## bare Cu(111) versus hydroxylated wurtzite ZnO(0001), with 5.6 bridging OH per nm², initial uptake of (cyclopentadienyl)tris(dimethylamido)hafnium with no inhibitor, under 10 Pa of precursor
transition-state theory on r2SCAN+rVV10 (no better than guessing on published processes) results
remark: this method missed its lab check on sticking probabilities; first steps on ideal surfaces, not a film's selectivity; this approach missed its lab check on selectivity; uptake on Cu(111) may be too high
log10[uptake rate on Cu(111) / uptake rate on ZnO] at 150 °C: 0.0
log10[uptake rate on Cu(111) / uptake rate on ZnO] at 250 °C: -0.1
log10[uptake rate on Cu(111) / uptake rate on ZnO] at 350 °C: -0.8